Simulation summary

## GaCl2F (Immm)
r2SCAN+rVV10 results
formation energy: -1.88 eV/atom